Relaxed structures from a DFT study of these cases:
- an O vacancy with added H near the interface of amorphous HfO2 on amorphous SiO2
- an O vacancy near the interface of amorphous HfO2 on amorphous SiO2

They can include metastable forms and reference structures, such as a clean host or a free molecule. Learned potentials proposed many of the starting structures, and made any amorphous part.

A periodic cell (HHf40O149Si35, charge -2, net moment 1 μB), relaxed in r2SCAN:
225
Lattice="11 0 0 0 11 0 0 0 24.3671" pbc="T T T"
O 7.006 3.688 0.045
Si 7.946 2.36 0.17
Hf 8.036 7.338 0.178
Hf 3.316 10.806 0.18
O 1.241 3.223 0.553
O 0.76 8.763 0.572
O 6.97 1.256 0.904
Hf 4.306 7.629 0.893
O 9.282 2.785 1.026
O 1.631 0.301 1.185
Hf 10.546 4.625 1.153
O 6.23 8.027 1.215
O 8.76 5.797 1.414
O 8.995 8.705 1.429
Hf 10.803 10.461 1.398
Hf 7.23 10.097 1.488
O 3.933 0.938 1.842
O 3.445 9.306 1.853
O 8.963 0.158 1.974
Hf 2.16 2.099 2.116
O 0.634 5.862 2.288
O 3.397 6.739 2.442
O 4.114 3.389 2.54
Hf 5.613 1.986 2.706
O 0.124 1.339 2.804
O 7.356 3.008 2.929
O 5.782 10.832 2.914
O 0.201 9.185 3.007
Hf 9.231 1.902 3.101
O 9.836 4.089 3.196
Hf 7.889 4.969 3.235
Hf 1.608 7.644 3.225
O 7.533 9.234 3.343
O 1.46 3.425 3.448
O 5.936 5.577 3.45
Hf 9.33 8.371 3.458
Hf 3.683 10.466 3.492
Hf 4.012 5.137 3.659
O 2.485 0.999 3.933
Hf 0.373 4.998 4.334
O 8.362 6.747 4.292
O 8.188 0.642 4.386
O 10.911 7.135 4.423
O 2.757 8.77 4.445
O 2.179 6.002 4.569
O 5.38 1.714 4.654
Hf 6.617 10.221 4.866
Hf 1.152 2.007 5.1
O 10.029 2.341 5.153
O 4.616 10.259 5.23
O 3.921 3.908 5.318
O 7.636 4.406 5.364
O 6.125 8.29 5.398
O 9.302 9.137 5.376
O 4.486 6.349 5.493
Hf 6.605 6.3 5.486
O 0.3 0.191 5.756
O 1.319 3.931 5.824
O 10.165 5.313 6.032
Hf 9.213 0.33 6.113
Hf 4.166 8.409 6.131
Hf 9.842 7.33 6.258
Hf 4.47 2.247 6.382
Hf 9.054 3.62 6.521
Hf 2.817 5.201 6.56
O 2.46 1.658 6.652
O 7.3 10.685 6.713
O 8.01 6.799 7
O 0.483 8.105 7.135
O 8.389 1.851 7.162
Hf 0.825 10.142 7.339
O 2.776 9.739 7.389
O 4.936 0.592 7.535
O 3.252 7.047 7.48
O 5.938 2.932 7.63
O 9.808 10.395 7.849
O 0.022 3.07 7.902
O 1.277 5.598 7.918
O 5.113 8.805 7.898
O 3.444 3.746 7.956
O 5.806 5.788 8.178
Hf 6.799 1.038 8.265
O 8.792 4.304 8.413
Hf 1.839 2.326 8.599
O 0.917 0.51 8.811
Hf 1.722 7.472 8.76
Hf 7.767 6.073 8.91
Hf 4.064 10.385 8.948
Hf 10.812 4.71 9.043
O 9.792 6.605 9.113
Hf 5.124 4.071 9.289
Hf 4.915 7.409 9.336
O 3.429 1.33 9.495
O 0.464 8.978 9.607
O 6.164 10.484 9.591
O 8.481 1.192 9.683
O 3.211 8.541 9.685
O 6.955 7.654 9.796
O 3.827 5.835 9.948
Hf 10.142 10.902 9.863
H 1.392 3.792 10.023
O 6.017 2.261 10.099
O 6.94 4.661 10.218
O 1.07 6.278 10.376
Hf 8.067 2.975 10.609
O 9.107 9.304 10.709
O 9.991 3.752 10.75
Hf 10.423 7.662 10.832
O 3.938 3.696 11.046
Hf 7.088 9.379 10.986
O 5.137 8.362 11.325
O 4.012 10.645 11.252
O 10.763 0.93 11.373
Hf 4.224 1.728 11.407
Hf 2.579 5.224 11.514
Hf 0.556 2.734 11.631
O 8.927 6.607 11.758
Si 4.207 9.369 12.22
O 7.336 10.894 12.209
O 2.438 1.749 12.455
O 7.87 2.473 12.453
O 0.436 7.611 12.515
O 1.067 4.414 12.839
O 5.457 1.607 12.941
O 7.273 8.161 12.962
O 2.833 8.941 12.953
Si 7.021 1.224 13.061
O 3.489 6.039 13.115
Si 8.393 6.965 13.218
O 5.221 9.713 13.476
Si 1.757 1.425 13.907
O 0.444 2.375 13.866
O 7.704 5.75 14.031
O 1.361 10.87 14.02
Si 0.104 7.321 14.066
O 9.501 7.635 14.192
Si 6.233 8.664 14.157
Si 2.066 9.447 14.303
O 9.598 4.012 14.354
Si 0.256 4.205 14.366
Si 4.338 6.1 14.468
O 7.479 0.954 14.6
O 0.384 5.866 14.636
O 5.432 7.326 14.55
O 5.026 4.631 14.671
O 0.977 8.419 14.876
O 2.817 1.83 15.038
Si 8.392 4.75 15.122
O 7.184 9.39 15.254
O 3.171 9.635 15.462
Si 7.79 10.853 15.714
O 7.211 3.824 15.778
O 0.7 3.832 15.923
O 3.514 6.351 15.865
Si 5.602 3.888 15.996
O 9.362 10.91 16.16
O 4.995 2.407 16.276
O 9.009 5.603 16.359
Si 3.466 1.929 16.506
O 0.453 1.359 16.923
Si 3.438 9.966 17.002
O 7.061 0.217 17.108
Si 0.977 2.905 17.188
O 3.27 0.537 17.289
O 5.048 4.74 17.284
Si 4.222 6.143 17.31
O 4.983 9.717 17.289
Si 10.101 0.608 17.433
O 2.587 2.951 17.403
O 5.375 7.229 17.617
Si 8.995 5.722 17.956
O 2.548 9.027 17.957
Si 6.226 10.283 18.101
O 9.23 1.762 18.195
O 3.108 6.421 18.458
O 7.721 6.509 18.465
O 10.295 6.521 18.484
O 0.267 3.361 18.584
O 8.826 4.281 18.647
O 7.022 8.973 18.622
O 10.386 10.503 18.589
Si 6.497 7.45 18.747
Si 9.743 3.042 19.057
Si 2.654 7.865 19.082
O 5.877 0.168 19.401
O 1.227 7.699 19.757
Si 10.703 7.227 19.879
Si 9.845 10.169 20.089
O 5.947 7.08 20.223
O 3.706 8.383 20.216
O 9.833 8.559 20.22
O 8.353 10.738 20.331
Si 6.926 0.444 20.597
O 7.113 2.033 20.737
O 9.591 2.814 20.662
O 10.517 6.159 21.087
Si 4.715 7.532 21.169
O 10.806 10.889 21.178
Si 8.256 2.799 21.593
O 3.86 6.272 21.703
O 7.722 4.28 21.945
O 6.267 10.876 21.945
O 5.365 8.442 22.352
Si 0.359 0.332 22.633
O 0.915 1.873 22.578
O 1.006 7.521 22.638
O 5.154 4.237 22.662
Si 10.661 6.559 22.664
O 2.547 4.11 22.755
Si 3.821 5.138 22.882
O 1.664 10.286 22.916
O 8.44 2.005 23.007
Si 6.132 9.708 23.027
Si 6.651 4.631 23.129
O 9.396 7.403 23.141
Si 1.958 2.769 23.475
O 6.766 6.16 23.54
Si 1.548 8.709 23.56
O 10.803 5.301 23.673
O 3.15 8.65 23.839
O 7.516 9.348 23.775
O 10.387 0.043 23.858
O 3.141 1.737 23.878
O 3.886 5.935 24.274
O 5.276 10.279 24.293

A periodic cell (HHf40O149Si35, charge +2, net moment 1 μB), relaxed in r2SCAN:
225
Lattice="11 0 0 0 11 0 0 0 24.3671" pbc="T T T"
O 7.029 3.63 0.14
Hf 8.012 7.341 0.108
Si 8.017 2.318 0.18
Hf 3.251 10.677 0.251
O 0.775 8.571 0.497
O 1.161 3.26 0.593
O 7.053 1.171 0.9
Hf 4.313 7.532 0.935
O 9.333 2.761 1.068
Hf 10.577 4.636 1.121
O 1.521 0.183 1.349
O 8.709 5.719 1.302
O 6.227 8.026 1.274
Hf 10.773 10.171 1.26
O 9.018 8.626 1.46
Hf 7.301 10.037 1.517
O 3.929 0.797 1.872
O 3.408 9.209 1.882
O 9.108 0.119 2
Hf 2.209 2.068 2.059
O 4.159 3.255 2.404
O 0.562 5.875 2.373
O 3.348 6.641 2.493
Hf 5.662 1.861 2.56
O 7.38 2.9 2.893
Hf 7.773 4.883 2.94
O 5.823 10.748 2.883
O 0.198 9.021 3.017
O 0.256 1.649 3.062
Hf 9.283 1.883 3.098
O 9.749 4.142 3.216
Hf 1.615 7.553 3.305
O 1.772 3.619 3.437
O 5.819 5.418 3.397
O 7.636 9.245 3.406
Hf 9.343 8.244 3.533
Hf 3.67 10.408 3.506
Hf 3.804 4.897 3.552
O 2.582 1.021 3.941
O 8.171 6.614 3.999
O 8.269 0.61 4.412
Hf 0.305 4.934 4.392
O 2.751 8.736 4.509
O 5.519 1.648 4.56
O 10.835 7.008 4.586
O 2.128 5.952 4.673
Hf 6.649 10.239 4.848
Hf 1.14 1.983 4.997
O 9.983 2.43 5.228
O 7.439 4.402 5.196
O 4.646 10.26 5.23
O 3.936 3.912 5.33
Hf 6.495 6.324 5.294
O 6.126 8.29 5.376
O 9.33 8.951 5.501
O 4.484 6.354 5.592
O 0.344 0.207 5.801
O 1.266 3.821 5.916
Hf 9.271 0.354 6.139
O 10.088 5.191 6.143
Hf 4.589 2.193 6.198
Hf 4.141 8.431 6.168
Hf 8.761 3.675 6.407
O 2.579 1.623 6.547
Hf 9.879 7.244 6.474
Hf 2.797 5.22 6.586
O 7.359 10.652 6.715
O 7.862 6.581 6.903
O 8.449 1.848 7.183
O 0.577 8.013 7.209
O 2.863 9.823 7.293
Hf 0.889 10.019 7.331
O 4.964 0.643 7.52
O 6.04 2.936 7.492
O 3.215 7.052 7.558
O 5.117 8.794 7.948
O 9.896 10.441 7.891
O 3.463 3.754 7.952
O 1.262 5.523 8.024
Hf 6.847 0.965 8.225
Hf 2.078 2.158 8.384
O 5.603 5.77 8.371
O 8.782 4.199 8.469
O 0.285 2.954 8.655
O 1.126 0.383 8.833
Hf 7.649 6.072 8.868
O 9.681 6.671 8.919
Hf 4.084 10.417 8.94
Hf 1.782 7.347 8.992
Hf 5.172 3.906 9.156
Hf 10.736 4.799 9.166
Hf 4.83 7.444 9.396
O 3.532 1.45 9.531
O 8.53 1.17 9.621
O 0.486 8.895 9.618
O 6.157 10.505 9.584
O 3.179 8.715 9.658
O 6.935 7.668 9.757
Hf 10.237 10.969 9.844
O 6.114 2.249 10.014
H 1.361 3.567 10.105
O 6.911 4.646 10.184
O 3.301 6.225 10.16
Hf 8.103 3.021 10.365
O 0.768 6.095 10.506
O 9.116 9.405 10.649
Hf 10.302 7.708 10.792
O 3.95 3.807 10.883
O 9.88 3.927 10.882
Hf 7.094 9.402 10.971
O 10.715 1.235 11.288
O 5.136 8.441 11.282
O 3.984 10.745 11.303
Hf 4.264 1.803 11.471
Hf 2.523 5.094 11.614
O 8.84 6.68 11.756
O 7.38 10.941 12.148
Si 4.199 9.416 12.207
O 2.567 2.144 12.418
O 8.252 2.407 12.376
O 0.323 7.857 12.44
Hf 10.358 2.703 12.512
O 5.689 1.856 12.838
O 2.926 8.744 12.941
Si 7.173 1.269 13.012
O 0.863 4.299 12.999
O 7.207 8.23 12.952
O 3.422 5.912 13.127
Si 8.333 7.056 13.227
O 5.21 9.818 13.446
Si 1.944 1.558 13.806
O 2.145 10.975 13.814
O 0.376 1.86 13.949
Si 0.028 7.686 14.009
O 7.72 5.815 14.06
O 9.42 7.794 14.177
Si 6.17 8.736 14.165
O 9.67 4.133 14.288
Si 2.278 9.459 14.272
O 7.596 0.998 14.545
Si 0.276 4.674 14.51
Si 4.326 6.096 14.467
O 5.359 7.373 14.461
O 0.454 6.258 14.63
O 5.082 4.668 14.656
O 0.866 8.839 14.743
O 2.82 2.242 14.959
Si 8.379 4.793 15.138
O 7.129 9.461 15.248
O 3.277 9.337 15.519
Si 7.792 10.905 15.723
O 7.23 3.83 15.753
O 3.47 6.324 15.83
O 0.727 4.007 15.892
Si 5.609 3.929 16.013
O 9.352 10.959 16.179
O 4.979 2.463 16.313
O 9.137 5.532 16.343
Si 3.416 2.034 16.442
O 0.378 1.519 16.875
O 3.086 0.547 16.951
Si 3.405 9.973 16.996
O 7.031 0.317 17.075
Si 0.945 3.026 17.178
O 5.09 4.839 17.266
Si 4.191 6.204 17.29
Si 10.083 0.705 17.439
O 2.547 3 17.418
O 4.928 9.908 17.404
O 5.27 7.377 17.552
Si 8.95 5.769 17.938
O 2.525 9.103 18.023
Si 6.235 10.406 18.131
O 9.201 1.847 18.212
O 7.624 6.594 18.167
O 3.067 6.453 18.425
O 0.191 3.533 18.522
O 10.225 6.59 18.46
Si 6.452 7.538 18.644
O 7.008 9.057 18.591
O 10.418 10.598 18.575
O 8.727 4.372 18.703
Si 9.698 3.144 19.059
Si 2.631 7.888 19.096
O 5.945 0.288 19.436
O 1.198 7.698 19.747
Si 10.668 7.264 19.856
O 5.958 7.091 20.125
Si 9.886 10.216 20.064
O 9.819 8.607 20.192
O 3.679 8.333 20.263
O 8.422 10.827 20.354
Si 6.99 0.512 20.639
O 9.627 2.905 20.671
O 7.153 2.1 20.816
O 10.448 6.168 21.043
Si 4.758 7.494 21.142
O 10.912 10.863 21.146
Si 8.32 2.853 21.632
O 3.971 6.209 21.738
O 6.34 10.896 21.971
O 7.777 4.311 22.066
O 5.429 8.421 22.311
O 1.028 7.467 22.535
Si 0.404 0.272 22.615
O 0.942 1.818 22.631
Si 10.653 6.545 22.609
O 2.568 4.051 22.794
O 5.174 4.136 22.75
Si 3.855 5.075 22.908
O 8.54 2.024 23.033
Si 6.112 9.716 23.012
O 1.715 10.227 22.968
O 9.404 7.404 23.127
Si 6.653 4.578 23.212
Si 1.914 2.766 23.538
Si 1.601 8.594 23.496
O 6.697 6.113 23.643
O 10.815 5.316 23.662
O 7.48 9.342 23.825
O 10.394 10.913 23.8
O 3.182 8.537 23.857
O 3.003 1.747 24.192
O 5.191 10.286 24.231
O 3.881 5.852 24.323

A periodic cell (HHf40O149Si35, charge +2, net moment 1 μB), relaxed in r2SCAN:
225
Lattice="11 0 0 0 11 0 0 0 24.3671" pbc="T T T"
O 7.01 3.645 0.135
Hf 8.017 7.345 0.111
Si 7.997 2.334 0.187
Hf 3.256 10.696 0.235
O 0.764 8.597 0.489
O 1.172 3.257 0.591
O 7.03 1.188 0.904
Hf 4.316 7.555 0.916
O 9.316 2.771 1.075
Hf 10.583 4.627 1.115
O 1.533 0.194 1.319
O 8.717 5.728 1.317
O 6.231 8.029 1.277
Hf 10.77 10.204 1.264
O 9.014 8.64 1.45
Hf 7.276 10.04 1.503
O 3.924 0.814 1.871
O 3.393 9.217 1.872
O 9.078 0.118 1.984
Hf 2.192 2.06 2.067
O 4.15 3.279 2.43
O 0.586 5.857 2.355
O 3.367 6.652 2.476
Hf 5.649 1.876 2.581
O 7.369 2.915 2.907
O 5.807 10.751 2.882
O 0.234 1.569 3.044
Hf 7.806 4.889 2.963
O 0.201 9.033 2.999
Hf 9.277 1.871 3.096
O 9.761 4.133 3.212
Hf 1.613 7.555 3.276
O 5.859 5.436 3.419
O 7.621 9.243 3.394
O 1.695 3.552 3.464
Hf 9.339 8.258 3.508
Hf 3.667 10.405 3.497
Hf 3.872 4.946 3.563
O 2.565 0.998 3.941
O 8.197 6.622 4.035
O 8.258 0.606 4.409
Hf 0.325 4.916 4.378
O 10.858 7.018 4.544
O 2.752 8.72 4.496
O 5.494 1.639 4.574
O 2.143 5.935 4.647
Hf 6.632 10.238 4.838
Hf 1.138 1.958 5.011
O 10.004 2.415 5.207
O 7.477 4.408 5.239
O 4.629 10.247 5.232
O 3.939 3.904 5.31
Hf 6.53 6.321 5.338
O 6.126 8.282 5.377
O 4.498 6.342 5.548
O 9.348 8.973 5.47
O 0.339 0.171 5.828
O 1.274 3.806 5.943
Hf 9.267 0.297 6.127
O 10.109 5.198 6.102
Hf 4.136 8.415 6.14
Hf 4.57 2.197 6.226
Hf 8.822 3.646 6.417
Hf 9.911 7.244 6.415
O 2.568 1.65 6.571
Hf 2.806 5.201 6.555
O 7.342 10.635 6.7
O 7.933 6.631 6.914
O 8.47 1.814 7.169
O 0.584 7.999 7.206
O 2.819 9.837 7.358
Hf 0.848 10.029 7.404
O 4.966 0.629 7.524
O 6.063 2.921 7.49
O 3.194 7.043 7.49
O 3.522 3.752 7.916
O 5.109 8.777 7.923
O 9.831 10.382 7.91
O 1.3 5.434 8.049
Hf 6.85 0.96 8.203
O 5.69 5.782 8.288
Hf 2.017 2.291 8.392
O 8.858 4.166 8.474
O 0.908 0.628 8.758
Hf 7.733 6.075 8.86
Hf 1.805 7.339 8.949
Hf 4.098 10.401 8.933
O 9.759 6.614 8.981
Hf 5.205 3.947 9.133
Hf 10.799 4.737 9.232
Hf 4.88 7.418 9.369
O 3.42 1.406 9.477
O 8.512 1.186 9.618
O 0.533 8.96 9.575
O 6.184 10.487 9.568
O 6.985 7.655 9.745
O 3.213 8.647 9.663
Hf 10.175 0.017 9.846
O 6.099 2.242 9.989
O 3.393 6.114 10.035
O 1.437 3.516 10.162
O 6.94 4.664 10.162
Hf 8.08 3.022 10.384
O 0.851 6.163 10.51
H 1.118 2.757 10.7
O 9.135 9.404 10.65
Hf 10.365 7.737 10.79
O 4.073 3.781 10.883
O 9.857 3.894 10.897
Hf 7.114 9.386 10.963
O 10.734 1.338 11.238
O 3.992 10.706 11.236
O 5.169 8.406 11.257
Hf 4.269 1.787 11.408
Hf 2.538 5.021 11.485
O 8.924 6.707 11.79
O 7.412 10.943 12.119
Si 4.216 9.389 12.159
O 2.562 2.099 12.363
O 8.197 2.412 12.395
O 0.341 7.952 12.451
Hf 10.295 2.705 12.592
O 5.646 1.796 12.819
O 7.243 8.242 12.948
O 2.963 8.721 12.93
Si 7.138 1.241 13.005
O 0.81 4.232 13.012
O 3.385 5.861 13.047
Si 8.387 7.092 13.247
O 5.235 9.815 13.385
Si 1.949 1.529 13.764
O 2.246 10.961 13.833
O 0.36 1.74 13.903
Si 0.063 7.723 14.015
O 7.751 5.857 14.076
Si 6.153 8.711 14.129
O 9.456 7.847 14.208
O 9.645 4.12 14.304
Si 2.359 9.438 14.28
Si 4.289 6.07 14.377
O 5.33 7.346 14.356
O 7.554 0.966 14.537
Si 0.262 4.679 14.506
O 5.067 4.657 14.595
O 0.448 6.26 14.586
O 0.948 8.827 14.775
O 2.764 2.3 14.91
Si 8.361 4.803 15.147
O 7.063 9.43 15.259
O 3.376 9.306 15.523
O 7.199 3.841 15.733
O 3.447 6.324 15.748
Si 7.703 10.885 15.732
O 0.693 4.008 15.89
Si 5.572 3.938 15.968
O 9.247 10.943 16.235
O 4.933 2.476 16.268
Si 3.37 2.044 16.383
O 9.134 5.51 16.359
O 3.043 0.538 16.831
O 0.299 1.517 16.859
O 6.865 0.324 17.027
Si 3.351 9.971 17
Si 0.899 3.013 17.167
O 5.052 4.858 17.211
Si 4.175 6.237 17.207
O 2.501 2.966 17.4
O 5.275 7.4 17.441
Si 10.02 0.703 17.459
O 4.782 9.914 17.654
Si 8.921 5.768 17.948
O 2.387 9.108 17.963
O 7.594 6.598 18.138
O 9.147 1.845 18.245
Si 6.177 10.427 18.169
O 3.062 6.499 18.349
O 0.155 3.526 18.513
O 10.188 6.595 18.472
O 7.001 9.078 18.537
Si 6.423 7.564 18.575
O 10.388 10.604 18.59
O 8.695 4.379 18.726
Si 2.585 7.907 19.045
Si 9.669 3.149 19.073
O 5.975 0.319 19.477
O 1.185 7.657 19.741
Si 10.649 7.257 19.865
O 5.901 7.125 20.048
Si 9.882 10.218 20.086
O 3.634 8.366 20.208
O 9.823 8.61 20.214
O 8.423 10.82 20.41
Si 7.007 0.539 20.681
O 9.638 2.924 20.688
O 7.17 2.128 20.833
O 10.437 6.162 21.052
Si 4.72 7.532 21.086
O 10.922 10.877 21.146
Si 8.334 2.88 21.652
O 3.953 6.243 21.706
O 6.335 10.949 22.017
O 7.792 4.341 22.081
O 5.411 8.463 22.245
O 1.025 7.475 22.536
Si 0.409 0.293 22.615
O 0.95 1.837 22.625
Si 10.656 6.547 22.613
O 5.174 4.174 22.717
O 2.571 4.072 22.786
Si 3.852 5.108 22.879
O 8.542 2.043 23.047
Si 6.108 9.72 23.002
O 1.715 10.244 22.961
O 9.408 7.403 23.133
Si 6.648 4.602 23.209
Si 1.931 2.778 23.529
Si 1.593 8.612 23.491
O 6.688 6.135 23.645
O 10.819 5.314 23.662
O 3.176 8.557 23.843
O 7.476 9.329 23.805
O 10.397 10.94 23.799
O 3.025 1.755 24.166
O 3.881 5.884 24.294
O 5.203 10.253 24.255

A periodic cell (HHf40O149Si35, charge -1), relaxed in r2SCAN:
225
Lattice="11 0 0 0 11 0 0 0 24.3671" pbc="T T T"
O 7.025 3.668 0.091
Si 7.99 2.355 0.208
Hf 8.054 7.33 0.196
Hf 3.341 10.774 0.201
O 1.242 3.253 0.563
O 0.832 8.752 0.611
O 7.015 1.241 0.93
Hf 4.341 7.611 0.887
O 9.315 2.774 1.083
O 1.671 0.302 1.239
Hf 10.598 4.589 1.162
O 6.258 8.007 1.231
O 9.045 8.685 1.432
Hf 10.851 10.444 1.443
O 8.732 5.792 1.504
Hf 7.274 10.069 1.497
O 4.016 0.896 1.847
O 3.479 9.295 1.848
O 9 0.13 1.993
Hf 2.275 2.113 2.077
O 0.663 5.841 2.275
O 3.457 6.71 2.448
O 4.16 3.38 2.494
Hf 5.666 1.957 2.686
O 0.143 1.292 2.911
O 5.856 10.789 2.929
O 7.391 3.002 2.983
O 0.218 9.141 3.027
Hf 9.238 1.862 3.145
O 9.835 4.085 3.229
Hf 1.639 7.62 3.215
Hf 7.928 4.962 3.275
O 7.548 9.117 3.323
O 1.485 3.406 3.403
Hf 9.352 8.285 3.451
Hf 3.757 10.447 3.491
O 6.013 5.487 3.642
Hf 4.047 5.103 3.669
O 2.555 0.985 3.901
Hf 0.403 4.949 4.328
O 8.197 0.567 4.383
O 8.392 6.662 4.35
O 10.951 7.087 4.401
O 2.8 8.74 4.429
O 5.361 1.696 4.605
O 2.204 5.955 4.558
Hf 6.696 10.082 4.874
Hf 1.128 1.916 5.009
O 10.027 2.287 5.181
O 4.708 10.175 5.215
O 3.859 3.87 5.254
O 9.307 9.084 5.354
O 7.699 4.421 5.473
O 4.498 6.278 5.549
O 6.181 8.151 5.482
O 0.327 0.127 5.794
O 1.267 3.821 5.828
Hf 6.565 6.197 5.79
O 10.206 5.272 6.006
Hf 9.243 0.298 6.102
Hf 4.153 8.371 6.132
Hf 9.898 7.269 6.239
Hf 4.468 2.23 6.32
O 2.447 1.626 6.609
Hf 9.144 3.614 6.647
Hf 2.745 5.168 6.561
O 7.322 10.624 6.712
O 8.386 1.822 7.102
O 8.121 6.794 7.088
O 0.503 8.039 7.132
O 3.184 7.04 7.407
O 2.796 9.747 7.351
Hf 0.827 10.05 7.4
O 4.909 0.575 7.5
O 5.943 2.912 7.527
O 3.475 3.699 7.832
O 1.26 5.54 7.942
O 5.107 8.762 7.897
O 9.803 10.406 7.871
O 5.9 5.815 7.979
Hf 6.782 1.015 8.185
O 10.995 2.999 8.172
Hf 1.882 2.255 8.467
O 8.673 4.165 8.528
O 0.941 0.469 8.842
Hf 1.753 7.351 8.797
Hf 4.056 10.358 8.927
Hf 7.868 6.057 8.982
Hf 5.081 4.08 9.177
O 9.861 6.496 9.239
Hf 10.974 4.592 9.419
Hf 4.936 7.376 9.355
O 3.389 1.326 9.483
O 0.534 8.911 9.536
O 8.43 1.233 9.601
H 1.81 3.87 9.641
O 6.143 10.499 9.583
O 3.248 8.501 9.666
Hf 10.1 0.047 9.815
O 3.801 5.793 9.83
O 6.998 7.658 9.77
O 5.992 2.289 9.979
O 6.774 4.76 10.204
Hf 7.932 3.056 10.442
O 1.131 6.218 10.487
O 9.167 9.381 10.648
Hf 10.447 7.726 10.817
O 3.977 3.651 10.904
O 9.578 4.105 10.922
Hf 7.125 9.389 10.94
O 10.714 1.306 11.168
O 3.931 10.632 11.23
O 5.185 8.377 11.28
Hf 4.267 1.715 11.376
Hf 2.443 4.878 11.474
O 8.944 6.757 11.819
O 7.46 10.911 12.133
Si 4.211 9.347 12.162
Hf 10.64 2.922 12.252
O 2.569 2.066 12.385
O 8.216 2.423 12.365
O 0.397 7.801 12.531
O 5.681 1.738 12.779
Si 7.208 1.253 12.97
O 3.406 5.872 12.982
O 7.263 8.271 12.963
O 2.949 8.732 12.965
O 1.012 4.364 13.17
Si 8.407 7.127 13.265
O 5.218 9.814 13.39
Si 1.898 1.555 13.772
O 0.341 1.876 13.849
O 2.171 10.979 13.916
O 7.754 5.897 14.094
Si 0.082 7.682 14.092
Si 6.152 8.718 14.114
O 9.472 7.861 14.249
O 9.71 4.21 14.292
Si 4.287 6.069 14.3
O 5.334 7.349 14.336
Si 2.339 9.452 14.3
O 7.567 0.963 14.531
Si 0.3 4.693 14.602
O 5.085 4.664 14.556
O 0.443 6.279 14.805
O 0.942 8.832 14.818
O 2.74 2.297 14.94
Si 8.406 4.821 15.116
O 7.045 9.429 15.272
O 3.373 9.311 15.541
O 7.235 3.846 15.69
O 3.488 6.325 15.717
Si 7.69 10.89 15.714
Si 5.609 3.947 15.911
O 0.663 3.991 16.003
O 4.96 2.492 16.233
O 9.221 10.911 16.285
Si 3.404 2.053 16.374
O 9.098 5.531 16.388
O 3.139 0.547 16.869
O 0.329 1.46 16.898
O 6.819 0.332 17
Si 3.369 9.972 17.01
Si 4.252 6.253 17.15
Si 0.93 2.958 17.214
O 5.091 4.851 17.177
O 2.536 2.935 17.435
O 5.416 7.361 17.369
Si 10.03 0.665 17.48
O 4.786 9.829 17.697
Si 8.974 5.74 17.98
O 2.37 9.147 17.982
Si 6.184 10.409 18.146
O 9.162 1.808 18.271
O 3.172 6.571 18.318
O 7.691 6.595 18.309
O 10.268 6.531 18.511
O 7.058 9.087 18.494
O 0.214 3.428 18.596
Si 6.483 7.571 18.567
O 10.413 10.585 18.63
O 8.759 4.336 18.734
Si 2.627 7.937 19.04
Si 9.706 3.097 19.106
O 5.986 0.289 19.466
O 1.253 7.606 19.759
Si 10.713 7.222 19.898
O 5.892 7.186 20.026
Si 9.901 10.196 20.123
O 3.649 8.432 20.212
O 9.891 8.584 20.229
O 8.416 10.755 20.411
Si 7.015 0.503 20.675
O 9.653 2.876 20.717
O 7.192 2.09 20.818
O 10.508 6.16 21.11
Si 4.724 7.574 21.08
O 10.878 10.887 21.215
Si 8.335 2.851 21.664
O 3.948 6.272 21.652
O 7.793 4.323 22.031
O 6.331 10.927 22.007
O 5.425 8.463 22.259
O 0.976 1.87 22.604
Si 0.411 0.333 22.672
O 2.585 4.117 22.747
O 5.193 4.227 22.673
Si 10.661 6.563 22.681
O 1.012 7.517 22.662
Si 3.866 5.152 22.846
Si 6.162 9.701 23.015
O 1.717 10.287 22.961
O 8.528 2.031 23.06
Si 6.674 4.625 23.181
O 9.399 7.411 23.152
Si 1.989 2.797 23.496
O 6.759 6.151 23.607
Si 1.588 8.692 23.579
O 10.779 5.307 23.703
O 3.193 8.627 23.83
O 7.531 9.321 23.79
O 10.444 0.037 23.899
O 3.147 1.789 24.023
O 3.902 5.946 24.241
O 5.289 10.244 24.284
